tetragonal NiReF₆ (#87), element: Ni
functional: PBEsol+U+V
average U value from linear response theory: 8.63 eV
average metal–ligand intersite Hubbard V from linear response: 1.38 eV
d-orbital contribution to the valence band maximum from PBEsol+U+V: 62 %

monoclinic KNiCoF₆ (#10), element: Co
functional: PBEsol+U+V
average U value from linear response theory: 6.23 eV
average metal–ligand intersite Hubbard V from linear response: 1.32 eV
d-orbital contribution to the valence band maximum from PBEsol+U+V: 9 %

tetragonal Fe₃S₄ (triiron tetrasulfide) (#121), element: Fe
functional: PBEsol+U+V
average U value from linear response theory: 6.02 eV
average metal–ligand intersite Hubbard V from linear response: 0.63 eV
d-orbital contribution to the valence band maximum from PBEsol+U+V: 13 %

Mn3O4 (I41/amd), element: Mn
functional: PBEsol+U+V
average U value from linear response theory: 6.86 eV
average metal–ligand intersite Hubbard V from linear response: 0.97 eV
d-orbital contribution to the valence band maximum from PBEsol+U+V: 27 %

YCr(BO3)2 (R-3), element: Cr
functional: PBEsol+U+V
average U value from linear response theory: 6.61 eV
average metal–ligand intersite Hubbard V from linear response: 1.12 eV
d-orbital contribution to the valence band maximum from PBEsol+U+V: 9 %

tetragonal FeOsO₄ (#109), element: Fe
functional: PBEsol+U+V
average U value from linear response theory: 6.58 eV
average metal–ligand intersite Hubbard V from linear response: 1.26 eV
d-orbital contribution to the valence band maximum from PBEsol+U+V: 29 %

tetragonal CrAsO₄ (chromic arsenate) (#109), element: Cr
functional: PBEsol+U+V
average U value from linear response theory: 6.73 eV
average metal–ligand intersite Hubbard V from linear response: 1.17 eV
d-orbital contribution to the valence band maximum from PBEsol+U+V: 13 %

Li2Mn3CuAs3 (Pmmn), element: Mn
functional: PBEsol+U+V
average U value from linear response theory: 5.45 eV
average metal–ligand intersite Hubbard V from linear response: 0.28 eV
d-orbital contribution to the valence band maximum from PBEsol+U+V: 38 %